DFT results

Compound & Space group & System & Theory & Remark & Result \\
\hline
SnLiAs & R-3m, no. 166 & (10-10) plane strained biaxially by -1% & SOGGA & - & volume 21.1 Å³/atom \\
Sc$_{2}$Sr$_{2}$O$_{2}$S$_{3}$ & C2/m, no. 12 & - & r2SCAN & - & density 3.672 g/cm³; mean distance to the nearest neighbour 2.258 Å; lattice constant a 12.54 Å; lattice constant b 3.816 Å; lattice constant c 9.012 Å; β of the conventional cell 124.4 ° \\
Ni$_{2}$MnMgC & P4/mmm, no. 123 & - & PBEsol & not the ground state & lowest optical phonon at the zone centre (negative if imaginary) 126.2 cm⁻¹ \\
Al$_{3}$B$_{3}$As$_{4}$Sb$_{2}$ & P3m1, no. 156 & (0001) plane strained biaxially by -0.75% & WC & - & calculated band gap 0.00 eV \\
SnH$_{4}$ & C2/c, no. 15 & under an applied pressure of 2 GPa & HSE06+D3 & - & longest distance from H to its first shell of neighbours 1.702 Å; change in volume -25.30 % \\
MoLi$_{2}$NaF$_{6}$ & R-3, no. 148 & uniaxial strain ∥ [0001]: +3% & PBEsol & without LO-TO splitting & highest zone-center phonon 521 cm-1 \\
PbZnP$_{2}$ & I-42d, no. 122 & (001) plane strained biaxially by +2% & HISS & - & calculated band gap 0.81 eV \\
Nb$_{2}$C & P-3m1, no. 164 & (10-10) plane strained biaxially by +0.8% & PBEsol & without LO-TO splitting & highest zone-center phonon 648 cm-1 \\
VSi4C5 & P3m1 & - & HSE06 & - & calculated band gap 0.00 eV \\
AsSeI & P2$_{1}$/m, no. 11 & - & LDA & - & bulk modulus 24 GPa \\
ordered GeS$_{0.5}$SeTe$_{0.5}$ & P3m1, no. 156 & - & HISS+SOC & - & calculated band gap 0.00 eV \\
In$_{2}$AuSc$_{3}$ & P4/mmm, no. 123 & - & PET-OMat-S (machine-learned potential) & - & bulk modulus 73 GPa \\